First-principles data

We ran r2SCAN with HSE06's shift on amorphous Si62Al30Y8 oxynitride with 25% N (remark: a learned potential made the glass) and found that its calculated band gap energy by the Tauc method is 5.42 eV and its index of refraction (n) for 633 nm light is 1.712. When melt-quenched amorphous As$_{6}$Ga$_{9}$Ge$_{36}$Se$_{49}$ is calculated with r2SCAN with HSE06's shift (remark: a learned potential made the glass; this method failed a lab check: Tauc gap, between like materials), the calculated band gap energy by the Tauc method is 0.984 eV.